Relaxed structures from a DFT study of these cases:
- Zr in place of one N atom in the top plane of the TiN(100) surface
- Zr in place of one N atom 2.1 Å below the TiN(100) surface
- Zr in place of one N atom 4.3 Å below the TiN(100) surface

They can include metastable forms, forms that only their symmetry keeps from distorting, and reference structures, such as a clean host or a free molecule. Many lattices were held, and may come from another functional. Learned potentials proposed many of the starting structures, and made any amorphous part.

A slab (47 N, 48 Ti and 1 Zr atoms), relaxed in rev-vdW-DF2 with the first 32 atoms held:
96
Lattice="8.4645 0 0 0 8.4645 0 0 0 24.1" pbc="T T F"
N 0 0 5.5
Ti 2.116 0 5.5
N 4.232 0 5.5
Ti 6.348 0 5.5
Ti 0 2.116 5.5
N 2.116 2.116 5.5
Ti 4.232 2.116 5.5
N 6.348 2.116 5.5
N 0 4.232 5.5
Ti 2.116 4.232 5.5
N 4.232 4.232 5.5
Ti 6.348 4.232 5.5
Ti 0 6.348 5.5
N 2.116 6.348 5.5
Ti 4.232 6.348 5.5
N 6.348 6.348 5.5
Ti 0 0 7.616
N 2.116 0 7.616
Ti 4.232 0 7.616
N 6.348 0 7.616
N 0 2.116 7.616
Ti 2.116 2.116 7.616
N 4.232 2.116 7.616
Ti 6.348 2.116 7.616
Ti 0 4.232 7.616
N 2.116 4.232 7.616
Ti 4.232 4.232 7.616
N 6.348 4.232 7.616
N 0 6.348 7.616
Ti 2.116 6.348 7.616
N 4.232 6.348 7.616
Ti 6.348 6.348 7.616
N 0 -0.001 9.733
Ti 0 2.116 9.721
N 2.115 2.116 9.738
Ti 4.232 2.116 9.722
N 6.35 2.116 9.738
N 0 4.233 9.733
Ti 2.115 4.234 9.721
N 4.232 4.233 9.738
Ti 6.35 4.234 9.721
Ti 0 6.348 9.732
N 2.115 6.348 9.733
Ti 4.232 6.348 9.721
N 6.349 6.348 9.733
Ti 2.115 8.463 9.721
N 4.232 8.463 9.738
Ti 6.35 8.463 9.721
N 2.118 0.002 11.816
N 6.347 0.002 11.816
N 0 2.116 11.815
N 4.232 2.116 11.805
N 2.118 4.23 11.816
N 6.347 4.23 11.816
N 0 6.348 11.828
N 4.232 6.348 11.815
Ti 0 0.006 11.86
Ti 4.232 0.009 11.862
Ti 2.125 2.116 11.862
Ti 6.339 2.116 11.862
Ti 0 4.226 11.86
Ti 4.232 4.223 11.862
Ti 2.122 6.348 11.86
Ti 6.343 6.348 11.86
Ti 0 2.116 13.898
Ti 4.232 2.116 13.889
Ti 2.084 4.264 13.924
Ti 6.381 4.264 13.924
Ti 0 6.349 13.89
Ti 4.233 6.349 13.898
Ti 2.084 8.433 13.924
Ti 6.381 8.433 13.924
N 4.232 0.003 13.966
N 2.12 2.116 13.966
N 6.345 2.116 13.966
N 0 4.239 13.977
N 4.232 4.229 13.966
N 2.11 6.348 13.977
N 6.355 6.348 13.977
N 0 8.458 13.977
Ti 4.232 0.031 15.941
Ti 2.147 2.116 15.941
Ti 6.317 2.116 15.941
Ti 4.233 4.201 15.941
Ti 0 0.127 15.989
Ti 0 4.105 15.989
Ti 2.244 6.348 15.989
Ti 6.222 6.349 15.99
N 2.131 0.015 16.096
N 6.334 0.015 16.096
N 0 2.116 16.135
N 4.232 2.116 16.107
N 2.131 4.218 16.096
N 6.334 4.218 16.096
N 4.233 6.349 16.134
Zr 0.002 6.349 17.625

A slab (47 N, 48 Ti and 1 Zr atoms), relaxed in rev-vdW-DF2 with the first 32 atoms held:
96
Lattice="8.4645 0 0 0 8.4645 0 0 0 24.1" pbc="T T F"
N 0 0 5.5
Ti 2.116 0 5.5
N 4.232 0 5.5
Ti 6.348 0 5.5
Ti 0 2.116 5.5
N 2.116 2.116 5.5
Ti 4.232 2.116 5.5
N 6.348 2.116 5.5
N 0 4.232 5.5
Ti 2.116 4.232 5.5
N 4.232 4.232 5.5
Ti 6.348 4.232 5.5
Ti 0 6.348 5.5
N 2.116 6.348 5.5
Ti 4.232 6.348 5.5
N 6.348 6.348 5.5
Ti 0 0 7.616
N 2.116 0 7.616
Ti 4.232 0 7.616
N 6.348 0 7.616
N 0 2.116 7.616
Ti 2.116 2.116 7.616
N 4.232 2.116 7.616
Ti 6.348 2.116 7.616
Ti 0 4.232 7.616
N 2.116 4.232 7.616
Ti 4.232 4.232 7.616
N 6.348 4.232 7.616
N 0 6.348 7.616
Ti 2.116 6.348 7.616
N 4.232 6.348 7.616
Ti 6.348 6.348 7.616
N -0.001 0 9.734
N 4.233 0.001 9.738
Ti 6.349 0.001 9.72
N 2.117 2.117 9.738
Ti 4.236 2.12 9.728
N 6.348 2.118 9.737
Ti 8.462 2.119 9.724
Ti 2.117 4.233 9.72
N 4.234 4.232 9.737
Ti 6.347 4.23 9.701
N 8.462 4.231 9.733
N 2.116 6.348 9.734
Ti 4.235 6.346 9.724
N 6.347 6.346 9.733
Ti 8.462 6.346 9.744
Ti 2.115 8.464 9.721
N 2.118 0.002 11.812
N 6.347 0.002 11.821
N 0.001 2.118 11.815
N 4.232 2.116 11.812
N 2.118 4.23 11.821
N 6.348 4.232 11.827
N -0.001 6.348 11.826
N 4.234 6.35 11.815
Ti 0.002 0 11.865
Ti 4.231 0.014 11.864
Ti 2.13 2.115 11.864
Ti 6.335 2.114 11.862
Ti 0.002 4.233 11.857
Ti 4.23 4.219 11.862
Ti 2.116 6.351 11.866
Ti 6.349 6.35 11.856
Ti 4.254 2.138 13.898
Ti 8.443 2.128 13.9
Ti 2.089 4.256 13.924
Ti 4.245 6.327 13.9
Ti 8.451 6.335 13.859
Ti 2.087 8.435 13.912
Ti 6.372 8.437 13.924
N 4.229 0.008 13.96
N 8.463 0.004 13.973
N 2.124 2.113 13.96
N 6.343 2.12 13.974
N 0 4.23 13.972
N 4.236 4.226 13.974
Ti 6.382 4.266 14.013
N 2.121 6.347 13.974
N 6.347 6.348 13.972
Ti 4.2 0.036 15.933
Ti 2.152 2.084 15.933
Ti 0.013 0.121 15.951
Ti 6.309 2.055 15.996
Ti 0.086 4.087 16.012
Ti 4.171 4.192 15.996
Ti 2.238 6.361 15.951
Ti 6.203 6.435 16.012
N 0.029 2.09 16.086
N 4.216 2.1 16.11
N 2.11 4.245 16.146
N 6.378 4.262 16.076
N 4.206 6.377 16.086
N 2.082 8.431 16.132
N 6.361 8.459 16.146
Zr 6.498 4.386 18.05

A slab (47 N, 48 Ti and 1 Zr atoms), relaxed in rev-vdW-DF2 with the first 32 atoms held:
96
Lattice="8.4645 0 0 0 8.4645 0 0 0 24.1" pbc="T T F"
N 0 0 5.5
Ti 2.116 0 5.5
N 4.232 0 5.5
Ti 6.348 0 5.5
Ti 0 2.116 5.5
N 2.116 2.116 5.5
Ti 4.232 2.116 5.5
N 6.348 2.116 5.5
N 0 4.232 5.5
Ti 2.116 4.232 5.5
N 4.232 4.232 5.5
Ti 6.348 4.232 5.5
Ti 0 6.348 5.5
N 2.116 6.348 5.5
Ti 4.232 6.348 5.5
N 6.348 6.348 5.5
Ti 0 0 7.616
N 2.116 0 7.616
Ti 4.232 0 7.616
N 6.348 0 7.616
N 0 2.116 7.616
Ti 2.116 2.116 7.616
N 4.232 2.116 7.616
Ti 6.348 2.116 7.616
Ti 0 4.232 7.616
N 2.116 4.232 7.616
Ti 4.232 4.232 7.616
N 6.348 4.232 7.616
N 0 6.348 7.616
Ti 2.116 6.348 7.616
N 4.232 6.348 7.616
Ti 6.348 6.348 7.616
N 2.116 6.346 9.578
Ti 2.116 0.088 9.672
Ti 2.117 4.179 9.698
Ti 4.269 6.339 9.723
Ti 8.427 6.34 9.723
N 4.242 0.01 9.761
Ti 6.348 0.005 9.751
N 8.455 0.01 9.761
N 2.116 2.128 9.761
Ti 4.237 2.119 9.756
N 6.349 2.116 9.776
Ti 8.46 2.118 9.755
N 4.241 4.23 9.751
Ti 6.349 4.229 9.779
N 8.457 4.23 9.75
N 6.348 6.348 9.784
Ti 2.117 6.679 11.461
N 2.117 4.184 11.662
Ti 4.256 0.01 11.931
Ti 8.441 0.01 11.931
N 2.116 0.106 11.868
Ti 2.117 2.114 11.937
N 4.236 2.113 11.905
Ti 6.348 2.129 11.938
N 8.461 2.113 11.906
Ti 4.263 4.2 11.858
N 6.349 4.225 11.918
Ti 8.435 4.2 11.855
N 0.099 6.334 11.938
N 4.135 6.334 11.937
Ti 6.348 6.321 11.941
N 6.349 8.458 11.885
Zr 2.117 5.416 13.374
Ti 2.116 8.389 14.049
Ti 6.349 8.455 14.025
N 2.116 1.893 14.105
Ti 0.014 2.057 14.062
Ti 4.218 2.058 14.061
N 6.348 2.101 14.073
N 0.141 4.225 14.144
N 4.09 4.225 14.142
Ti 6.349 4.216 14.069
N 6.35 6.321 14.071
N 4.24 8.436 14.069
N 8.458 8.436 14.069
Ti 4.406 6.389 14.154
Ti 8.293 6.389 14.156
Ti 2.116 3.699 14.783
Ti 6.348 2.077 16.077
Ti 6.348 6.326 16.123
Ti 4.246 8.418 16.088
Ti 8.451 8.418 16.089
Ti 4.276 4.212 16.217
Ti 8.421 4.211 16.218
N 6.348 8.44 16.236
Ti 2.115 1.915 16.305
N 4.263 2.036 16.319
N 8.433 2.036 16.32
N 6.348 4.191 16.283
Ti 2.117 6.281 16.288
N 4.25 6.315 16.3
N 8.446 6.314 16.302
N 2.116 8.349 16.289
N 2.116 4.209 16.699

A slab (47 N, 48 Ti and 1 Zr atoms), relaxed in rev-vdW-DF2 with the first 32 atoms held:
96
Lattice="8.4645 0 0 0 8.4645 0 0 0 24.1" pbc="T T F"
N 0 0 5.5
Ti 2.116 0 5.5
N 4.232 0 5.5
Ti 6.348 0 5.5
Ti 0 2.116 5.5
N 2.116 2.116 5.5
Ti 4.232 2.116 5.5
N 6.348 2.116 5.5
N 0 4.232 5.5
Ti 2.116 4.232 5.5
N 4.232 4.232 5.5
Ti 6.348 4.232 5.5
Ti 0 6.348 5.5
N 2.116 6.348 5.5
Ti 4.232 6.348 5.5
N 6.348 6.348 5.5
Ti 0 0 7.616
N 2.116 0 7.616
Ti 4.232 0 7.616
N 6.348 0 7.616
N 0 2.116 7.616
Ti 2.116 2.116 7.616
N 4.232 2.116 7.616
Ti 6.348 2.116 7.616
Ti 0 4.232 7.616
N 2.116 4.232 7.616
Ti 4.232 4.232 7.616
N 6.348 4.232 7.616
N 0 6.348 7.616
Ti 2.116 6.348 7.616
N 4.232 6.348 7.616
Ti 6.348 6.348 7.616
N 0.001 0.001 9.74
Ti 2.116 0 9.727
N 4.231 0.001 9.74
Ti 6.348 0.005 9.723
N 2.116 2.115 9.729
Ti 4.234 2.115 9.726
N 6.348 2.115 9.738
Ti 8.462 2.115 9.726
N 0 4.232 9.741
Ti 2.116 4.233 9.74
N 4.232 4.232 9.741
Ti 6.348 4.225 9.722
N 2.116 6.349 9.722
N 6.348 6.348 9.732
Ti 0.001 6.351 9.743
Ti 4.231 6.351 9.743
N 2.116 0 11.847
N 6.348 0.002 11.819
Ti 2.116 2.113 11.842
N 4.236 2.118 11.819
N 8.461 2.118 11.819
N 2.116 4.236 11.835
N 6.348 4.228 11.81
N 0.004 6.348 11.834
N 4.229 6.348 11.834
Ti 6.348 6.344 11.848
Ti 2.116 6.354 11.774
Ti 6.348 2.117 11.861
Ti 0.022 4.254 11.872
Ti 4.21 4.254 11.872
Ti 0.023 8.442 11.873
Ti 4.209 8.443 11.873
Ti 0.021 2.094 13.925
Ti 4.211 2.094 13.926
Ti 2.116 4.185 13.927
Ti 6.348 4.237 13.903
Ti 4.281 6.362 13.926
Ti 8.416 6.362 13.926
Ti 6.348 8.459 13.912
N 4.235 0 13.974
N 8.462 0 13.974
Ti 2.116 0.074 13.997
N 2.116 2.127 13.959
N 6.348 2.114 13.966
N 4.233 4.228 13.964
N 8.463 4.228 13.964
N 6.348 6.346 13.957
Ti 6.348 2.134 15.944
Ti 4.262 4.217 15.94
Ti 8.434 4.217 15.94
Ti 6.348 6.309 15.95
Ti 2.116 2.193 15.998
Ti 4.315 8.447 15.997
Ti 8.382 8.447 15.997
N 2.116 0.079 16.088
N 4.257 2.13 16.11
N 8.439 2.13 16.11
N 6.348 4.215 16.105
N 4.295 6.327 16.117
N 8.402 6.327 16.117
N 6.348 8.462 16.126
N 2.116 4.188 16.161
Zr 2.116 6.326 16.307
Ti 2.119 0.285 17.96

A slab (47 N, 48 Ti and 1 Zr atoms), relaxed in rev-vdW-DF2 with the first 32 atoms held:
96
Lattice="8.4645 0 0 0 8.4645 0 0 0 24.1" pbc="T T F"
N 0 0 5.5
Ti 2.116 0 5.5
N 4.232 0 5.5
Ti 6.348 0 5.5
Ti 0 2.116 5.5
N 2.116 2.116 5.5
Ti 4.232 2.116 5.5
N 6.348 2.116 5.5
N 0 4.232 5.5
Ti 2.116 4.232 5.5
N 4.232 4.232 5.5
Ti 6.348 4.232 5.5
Ti 0 6.348 5.5
N 2.116 6.348 5.5
Ti 4.232 6.348 5.5
N 6.348 6.348 5.5
Ti 0 0 7.616
N 2.116 0 7.616
Ti 4.232 0 7.616
N 6.348 0 7.616
N 0 2.116 7.616
Ti 2.116 2.116 7.616
N 4.232 2.116 7.616
Ti 6.348 2.116 7.616
Ti 0 4.232 7.616
N 2.116 4.232 7.616
Ti 4.232 4.232 7.616
N 6.348 4.232 7.616
N 0 6.348 7.616
Ti 2.116 6.348 7.616
N 4.232 6.348 7.616
Ti 6.348 6.348 7.616
Ti 4.232 6.196 9.639
N 4.232 8.455 9.557
Ti 2.05 0.001 9.704
Ti 6.414 0.001 9.704
Ti 0 2.127 9.722
Ti 4.232 2.141 9.696
N 0 0.009 9.785
N 2.116 2.121 9.754
N 6.348 2.121 9.754
N 0 4.247 9.771
Ti 2.114 4.246 9.752
N 4.232 4.178 9.787
Ti 6.351 4.246 9.752
N 2.113 6.34 9.774
N 6.351 6.34 9.774
Ti 0 6.354 9.753
Ti 4.232 7.973 11.373
Ti 1.936 2.216 11.809
Ti 6.528 2.216 11.808
N 2.264 0.058 11.908
N 6.2 0.058 11.908
N 0 2.144 11.904
N 2.107 4.24 11.916
N 6.357 4.24 11.916
Ti 0 4.292 11.948
N 4.232 6.165 11.944
N 0 6.389 11.902
Ti 0 0.027 11.959
Ti 4.232 4.213 11.984
Ti 2.098 6.319 11.976
Ti 6.366 6.319 11.976
Zr 4.232 1.299 12.724
Ti 0 6.424 14.035
N 0 0.042 14.071
Ti 2.097 0.03 14.123
Ti 6.367 0.029 14.123
Ti 0 2.128 14.061
N 2.215 2.153 14.1
N 6.249 2.153 14.1
N 0 4.276 14.085
Ti 2.134 4.273 14.082
Ti 6.33 4.273 14.082
N 2.116 6.391 14.098
Ti 4.232 6.399 14.121
N 6.348 6.39 14.098
N 4.232 4.382 14.184
N 4.232 0.059 14.465
Ti 4.232 2.469 14.679
Ti 0 0.049 16.081
Ti 0 4.267 16.072
Ti 2.087 6.38 16.106
Ti 6.376 6.38 16.106
N 0 2.164 16.246
Ti 2.088 2.161 16.206
Ti 6.376 2.161 16.206
N 0 6.385 16.222
N 2.081 0.036 16.32
Ti 4.232 0.04 16.344
N 6.383 0.036 16.32
N 2.079 4.3 16.315
Ti 4.232 4.342 16.282
N 6.385 4.3 16.314
N 4.232 6.407 16.352
N 4.232 2.139 16.685
